DFT-LDA run on In2TeSe [C2/m], sheet, 1 layer finished: electron effective mass = 0.38 m₀
DFT-LDA run on ZrSnSi₂SO₇ [Cm] finished: electron effective mass = 0.54 m₀
DFT (PBE) run on ordered GeSe₁.₅S₀.₅ [P1] finished: electron effective mass = 0.34 m₀
rev-vdW-DF2 run on ordered SnS₀.₅Se₀.₅ [Amm2], free-standing 2D crystal, 1 monolayer finished: electron effective mass = 0.13 m₀